| Crystal | Space group | System | Theory | Remark | Result | expt. |
|---|---|---|---|---|---|---|
| N2TiZr | No. 123 | biaxially strained by +1.5% in the (001) plane | GGA-PBEsol | - | mean density of states in a window of roughly ±0.4 eV centred on EF 0.416 states/eV per atom | - |
| (010)-oriented Si2TiZr surface | No. 26 | film 15.4 angstroms in thickness | DFT-LDA | - | electron work function 3.65 eV | - |
| MnPdSi | No. 189 | - | r²SCAN | - | mean density of states in a window of roughly ±0.4 eV centred on EF 0.380 states/eV per atom; DOS spin polarization near EF -29.73 %; largest local magnetic moment (spin contribution) 3.680 Bohr magnetons | - |
| CuInAl | - | (110) film, about 9 Å thick | r²SCAN+D3(BJ) | - | electron work function 4.53 eV | - |
| (001)-oriented MgO2Sr surface | No. 62 | film 17.1 angstroms in thickness | RPBE | - | calculated band gap Eg 2.77 eV | - |
| hexagonal lanthanum oxysulphide | - | neutral H interstitial defect (H(i)), cell size N_atoms = 30 | GGA-PBEsol | - | maximum atomic displacement in the host lattice 0.035 Å | - |
| (110)-oriented CoFe2Ni surface | No. 123 | film 8.2 angstroms in thickness | DFT-LDA | - | calculated band gap Eg 0.00 eV | - |
| AlWCN | P3m1 | neutral W vacancy, 36-atom cell | GGA-PBE | - | average outward displacement of the defect's nearest neighbors 0.073 Å; maximum atomic displacement in the host lattice 0.198 Å | - |
| NaPZn | No. 129 | biaxially strained by +3% in the (001) plane | GGA-PBE | - | calculated widest gap in the density of states around EF 0.566 eV; calculated HOMO-LUMO gap 0.566 eV | - |
| BGaInP3 | No. 156 | - | PET-OMat-S (machine-learned potential) | - | compression modulus 80 GPa | - |
| zinc-blende aluminium arsenide | No. 216 | - | HSE | - | calculated band gap Eg 2.33 eV | band gap 2.16 eV (approximate) |
| C5Pb2Si3 | No. 5 | neutral Pb interstitial (Pb(i)), 30-atom simulation cell, with respect to the elemental phases | AM05 | doubtful: it includes the strain energy of another functional's geometry | formation enthalpy 8.06 eV | - |
| Ge3Si | No. 8 | - | r²SCAN | - | mean Si–neighbor distance (4 nearest neighbors) 2.394 Å; mean Ge–neighbor distance (4 nearest neighbors) 2.444 Å | - |
| NbS4Sn | No. 156 | In-on-Nb substitution (InNb), 1 in every 4 substituted | r²SCAN | - | mean density of states in a window of roughly ±0.4 eV centred on EF 0.232 states/eV per atom | - |
| L12 Fe3Ni | - | - | DFT-LDA | - | magnetization M 1.35 Bohr magnetons per atom | - |
| C2HfNb | No. 123 | neutral missing Nb atom (VNb), 32-atom simulation cell, with respect to the elemental phases | GGA-PBEsol | - | formation enthalpy 6.45 eV | - |
| GaMgN4ScSn | No. 6 | Si-on-N substitution (SiN) (next to 1 Ga, 2 Mg and 1 Sn), (100) biaxial strain ε∥ = +3.6% (ordered-cell indexing), 1 of 16 sublattice sites | GGA-PBEsol | - | lattice parameter a 5.352 Å; cell length b 3.491 Å; c lattice constant 6.116 Å; mean dopant–neighbour distance over the 4 closest atoms 2.450 Å; ΔV_atom/V_atom 4.360 % | - |
| In2SeTe | No. 160 | 2D sheet, 3L | r²SCAN+D3(BJ) | doubtful | IP 5.00 eV | - |
| CN4Si2 | No. 11 | - | SevenNet-0+D3(BJ) (machine-learned potential) | - | volume 9.1 Å³/atom | - |
| (10-10)-oriented CoFe surface | No. 166 | film 4.3 angstroms in thickness | GGA-PBEsol | - | DOS spin polarization near EF -64.02 %; largest local magnetic moment (spin contribution) 2.781 Bohr magnetons | - |
| (11-20)-oriented NiPt surface | No. 187 | film 8.2 angstroms in thickness | GGA-PBE | - | E_surf 1.86 J/m^2 | - |
| GeO3Ti | No. 148 | 2D sheet, 1-layer | GGA-PBE | - | IP 5.59 eV | - |
| (11-20)-oriented hexagonal gallium mononitride surface | - | film 4.8 angstroms in thickness | PBE0@PBE | - | calculated minimum direct energy gap 3.280 eV | bulk GaN (wurtzite, P63mc): band gap 3.4 eV (at Γ) |
| (100)-oriented GeNi2Si surface | No. 31 | film 8.5 angstroms in thickness | GGA-PBE | - | E_surf 1.60 J/m^2 | - |